Simulation summary

According to r2SCAN, Ge24O72PbSi11 in P222, #16 has an average volume per atom of 15.2 Å^3/atom.